Simulation summary

Task: estimate the harmonic transition-state theory on optB88-vdW//rev-vdW-DF2 result for CO_ad → C_ad + O_ad on Si/Ti-terminated Ti5Si3(0001) (remark: the same calculation in rev-vdW-DF2 missed its lab check on barriers; the program warned about an electronic state; an adsorbed atom has sunk below the surface).
Answer: log10 of the backward rate constant in s⁻¹ (300 °C, per site at unit coverages) -39.3

Q: What does hybrid DFT (HSE06) give for Mg-substituted polar orthorhombic ZrO2 with Mg on 3.12% of cation sites, having compensating vacancies on 1.56% and uncompensated vacancies on 3.12% of its O sites (fully relaxed, single Zr31MgO61 SQS) (remark: not checked against measurements)?
A: The lattice constant a is 5.240 Å, the lattice constant b is 5.054 Å and the lattice constant c is 5.083 Å.

Task: estimate the DFT (r2SCAN) result for an O atom (bonded to 1 In and 2 Zn; 2.75 Å from the defect) at an O vacancy holding one H (charge -1; as H on metal; the missing O was bonded to 1 In, 1 Ga and 2 Zn; nearest metals Ga at 1.7 Å, Zn at 1.9 Å, In at 2.1 Å, Zn at 2.2 Å and Zn at 3.4 Å) in amorphous InGaZnO4 (cooled at 270 K/ps) (remark: such values missed their lab check; a learned potential made the glass; metals trap two of the electrons, and in HSE06 such forms are almost never as stable as charge +1).
Answer: quadrupole coupling C_Q of ¹⁷O 2.84 MHz and field-gradient asymmetry η 0.82

Q: What does RPBE give for an ordered alloy with Sb on 1 of 16 Mo sites in Mo (Im-3m) (neutral Mo15Sb cell of symmetry Pm-3m, in tension along [100], other stresses relaxed)?
A: The true tensile stress (at 1% tensile strain) is 2.82 GPa, the true tensile stress (at 2.5% tensile strain) is 6.67 GPa, the true tensile stress (at 5% tensile strain) is 12.1 GPa, the true tensile stress (at 7.5% tensile strain) is 16.4 GPa, the true tensile stress (at 10% tensile strain) is 19.2 GPa and the true tensile stress (at 12.5% tensile strain) is 20.4 GPa.

Q: What does r2SCAN with a full core hole give for an O atom (of a hydroxyl; neighbours Zn at 1.99 Å (which has 4 O), Zn at 2.04 Å (4 O), Zn at 2.07 Å (5 O); H at 0.999 Å; 1.0 Å from the defect) at interstitial H (charge +1; as a hydroxyl; nearest metals Zn at 2.3 Å, Zn at 2.4 Å, Zn at 2.6 Å, Zn at 2.7 Å and Zn at 2.8 Å) in amorphous InZnO_x (In/Zn = 1/5) (broadened by 1 eV, energy scale aligned to the experimental peak of ZnO) (remark: not checked against measurements; a learned potential made the glass; includes a lasting rearrangement of the glass)?
A: The peak cross-section of the O K-edge absorption (1st of 4 peaks) is 0.87 Mb, the peak cross-section of the O K-edge absorption (2nd of 4 peaks) is 1.33 Mb, the peak cross-section of the O K-edge absorption (3rd of 4 peaks) is 0.71 Mb and the peak cross-section of the O K-edge absorption (4th of 4 peaks) is 0.46 Mb.

Task: estimate the DFT (LDA) result for an AbbA AcB-stacked antiparallel bilayer of CdI2-type ZnCl2 on GaS (bottom-up stacking notation, uppercase anions, strained into a commensurate 1×1 cell) (remark: not checked against measurements).
Answer: energy relative to AbbA BaC stacking 41.71 meV per unit cell, interlayer spacing between the facing atomic planes 3.640 Å and electrostatic potential step (vacuum above minus below) 35.2 mV

Task: estimate the ωB97M-V/SMD//B3LYP-D4 result for the third transition state in the aqueous cleavage of the Si-O bond of Si(OSiH3)2(OH)-OH (a cluster model of SiO2) by two HF (3 further explicit waters, etchant at 1 mol/L, its parts already together, associative path; at this point: Si-O breaks).
Answer: Si-O Wiberg bond order (bond to the leaving group) 0.20, intrinsic atomic orbital charge on the central Si 1.96 e and intrinsic atomic orbital charge on the leaving O -0.74 e

Task: estimate the r2SCAN on r2SCAN+rVV10 geometries result for a C atom (in C8H17N2Ni; bonded to 3 H and C; 3.1 Å above the adsorbate-free surface's top heavy atom; one of 4 alike) of the adsorbed product of the step O-H* + Ni(iPr-amd)2 → O-Ni(iPr-amd)* + HiPr-amd (iPr-amd = N,N'-diisopropylacetamidinato) on α-cristobalite SiO2(101) with 4.9 Q³ silanols/nm² (surface coverage 0.61 nm⁻²) (remark: the product may have lower forms).
Answer: Bader charge of C (ground state) -0.03 e, Bader charge of C (with the core hole, counting its charge) -1.08 e, adsorbate's gain of Bader electrons with the core hole (which overstates the charge transfer) 0.09 and range of the initial-state C 1s shifts over the like atoms (highest less lowest) 0.82 eV

Task: estimate the HSE06 ΔSCF on r2SCAN geometries result for an O atom (neighbours Zn at 1.82 Å (which has 4 O), Zn at 1.88 Å (4 O), Zn at 1.92 Å (4 O); 3.14 Å from the defect) at an O vacancy holding one H (charge +1; as H on metal; the missing O was bonded to 4 Zn; nearest metals Zn at 1.8 Å, Zn at 1.9 Å, Zn at 2.6 Å, Zn at 2.7 Å and Zn at 3.1 Å) in amorphous Ga-Zn oxide (Ga:Zn = 1:5) (remark: not checked against measurements; a learned potential made the glass; without the cell's charged background, about 0.2 eV higher per unit of positive charge).
Answer: core-level O 1s binding-energy shift (relative to its element's mean in the defect-free film) -0.69 eV

Q: What does LDA on r2SCAN+rVV10 geometries give for a free-standing (001) slab of monoclinic (P21/c) ZrO2 with 6 cation layers (2×1 in-plane supercell, bare slab, 1 Be replacing Zr plus 1 O vacancy in a 54 Å² cell, dopants in the film's middle layers) (remark: not checked against measurements; the doped film is only metastable)?
A: The solution energy (taking up wurtzite BeO and giving off monoclinic ZrO2) is 2.505 eV per Be and the magnitude of the change on doping in the vacuum-level step is 0.24 eV.

Task: estimate the DFT (LDA) result for Mg,Ta-codoped polar orthorhombic HfO2 (Pca2₁) with 3.12% Mg and 6.25% Ta on the cation sites (zero stress, one Hf29Ta2MgO64 SQS supercell, coherent switching path through the t-phase) (remark: not checked against measurements).
Answer: switching barrier 74.5 meV per formula unit, energy of the reversed state relative to the start, with the dopants left in place -1.5 meV per formula unit and spontaneous polarization (half the charge switched along c) 56.8 μC/cm²

Task: estimate the r2SCAN+rVV10 result for the reaction N2H4 → NHNH2* + H* (dissociative adsorption) on adsorbate-free GaN(10-10) (A = 0.99 nm² per surface cell).
Answer: length of the new H-N bond in the product 1.02 Å and length of the new N-Ga bond in the product 1.97 Å

Q: What does DD-r2SCAN give for an Ag dopant on a Mg site in periclase (MgO) (net magnetization 2 μB (q = +1), 1 μB (q = 0))?
A: The transition level above valence band (+1/0) is 2.55 eV and the transition level below conduction band (+1/0) is 6.08 eV.

Task: estimate the ωB97M-V//ωB97X-D3(BJ) result for the exchange reaction AlH(CH3)2(g) + SiF4(g) → AlH(CH3)F(g) + SiF3CH3(g).
Answer: Eckart tunneling factor at the highest transition state (100 °C) 1, Eckart tunneling factor at the highest transition state (200 °C) 1, Eckart tunneling factor at the highest transition state (300 °C) 1 and Eckart tunneling factor at the highest transition state (400 °C) 1

Task: estimate the HISS result for Co on Hf's site in HfSiO4 (I41/amd) (net spin 4 μB at charge -1 and 3 μB at charge -2) (remark: such values missed their lab check).
Answer: vertical emission energy if radiative (electron capture at charge -1) 4.34 eV, vertical photoionization energy (electron release from charge -2) 6.53 eV, vertical emission energy if radiative (hole capture at charge -2) 1.68 eV and vertical photoionization energy (hole release from charge -1) 3.87 eV

Task: estimate the transition-state theory with Eckart tunneling on ωB97M-V//ωB97X-D3(BJ) result for the protonolysis reaction GeClF3(g) + HF(g) → GeF4(g) + HCl(g) (remark: this method missed its lab check on rates).
Answer: log10 of the rate constant in cm³ molecule⁻¹ s⁻¹ (100 °C, high-pressure limit) -26.0, log10 of the rate constant in cm³ molecule⁻¹ s⁻¹ (200 °C, high-pressure limit) -23.3, log10 of the rate constant in cm³ molecule⁻¹ s⁻¹ (300 °C, high-pressure limit) -21.5 and log10 of the rate constant in cm³ molecule⁻¹ s⁻¹ (400 °C, high-pressure limit) -20.2

Task: estimate the HSE06 (relaxed in HSE06) + transition-state theory with r2SCAN prefactors result for a-In-Zn-O (In:Zn = 1:1) containing an O_i defect (averaged across sites) (remark: a learned potential made the glass; not checked against measurements; it may sooner change its charge at most sites; a lower hop is often missed).
Answer: log10 of the lowest-barrier hop's rate per second (charge -2, the spare oxide ion moves on, at 100 °C) 2.7, log10 of the lowest-barrier hop's rate per second (charge -2, the spare oxide ion moves on, at 250 °C) 5.6 and log10 of the lowest-barrier hop's rate per second (charge -2, the spare oxide ion moves on, at 400 °C) 7.2

Q: What does HSE06 (partly with r2SCAN force constants) + T-matrix give for an I substitutional in diamond cubic Si (No. 227) (+2 charge state with 1 unpaired e⁻) (remark: not checked against measurements; leaves out scattering by the defect's spin or reorientation; from a small supercell, whose images affect the defect strongly)?
A: The lowest resonant phonon-scattering frequency (sharp or broad, from the scattering phase shifts) is 2.2 THz.

Q: What does rev-vdW-DF2 give for an ordered monolayer of the thiol C11H22S (R-SH → RS* + ½ H2, R = undec-10-enyl) on clean Ir(111) (surface density 3.93 molecules per nm², 1 in each cell) (remark: this kind of calculation missed its lab check; such changes were mostly too negative)?
A: The change in work function on coating is -1.70 eV.

Task: estimate the r2SCAN with HSE06 band edges result for a Mn dopant on an Al site in Al3YN4 (No. 8) (ordered alloy, substitution at a 2a site surrounded by 4 nitrogen atoms on average 1.95 Å away, grown to best favour this substitution, with manganese and aluminum chemical potentials of -0.43 and -2.23 eV referenced to the pure elements) (remark: the host itself is unstable; the chemical potentials are unsure; an unsure finite-size correction; not checked against measurements).
Answer: formation energy with Fermi level at valence band top (charge +4) -2.27 eV

Task: estimate the DFT (r2SCAN) result for an O vacancy near an interface of the HfO2/SiO2/Si(001) stack (4.6 Å into amorphous HfO2 from interface 3 (the second SiO2/HfO2 interface), site bonded to 3 Hf) (remark: one site in one model; a metastable level in HSE06; the same calculation in HSE06 missed its lab check).
Answer: transition level above valence band of Si (+1/0) 0.14 eV

Q: What does HSE06 at r2SCAN's lattice give for a C–Ca defect pair (C_{O}–Ca_{Zr}) in monoclinic ZrO2 (defect charge -2, O site with CN = 3, C1 point symmetry)?
A: The bond length C-O (at the defect) is 1.520 Å.

Q: What does DFT (r2SCAN) give for Al on Hf's site next to W on Hf's site in HfZrO4 (Pc) (polar orthorhombic phase, Hf and Zr in alternate (001) planes, charge +1, atom: W with 7 O at 1.84 to 2.24 Å, part of the defect)?
A: The Bader charge of W (ground state) is 3.06 e.

Task: estimate the r2SCAN+rVV10 result for wurtzite Al0.67Sc0.33N(0001) sandwiched between short-circuited Ru(0001) electrodes (thickness: 10 cation planes, alloy ordering: zigzag chains of the minority cation, electrodes: hcp Ru strained to the film, model: abrupt, single-domain) (remark: not checked against measurements).
Answer: out-of-plane electric field in the film (negative if it opposes the polarization) 1.4 MV/cm